InGaZnO4 in the amorphous state, O atom (neighbours Ga at 1.84 Å (which has 4 O), Zn at 2.06 Å (5 O), In at 2.10 Å (5 O); 3.33 Å from the defect) at an O vacancy (charge +1; the missing O was bonded to 3 In and 1 Zn; nearest metals Zn at 1.8 Å, In at 2.2 Å, In at 2.4 Å, In at 2.5 Å and Zn at 3.0 Å) / HSE06 on r2SCAN geometries (remark: a learned potential made the glass; this form is never the stable one in HSE06) / atomic s spin population ρs in the PAW sphere: 0.004 electrons / p component of the local spin magnetization in the PAW sphere: 0.048 electrons